Calculated properties

[DFT-PBEsol] fcc Ir Σ5 (210)[001] symmetric tilt grain boundary with O segregant, with 1.21 solute atoms per square nanometre (remark: the same calculation in r2SCAN missed its lab check): ΔE_seg of the lowest-energy segregation site vs. the most stable bulk Ir site (negative = favourable) = -1.55 eV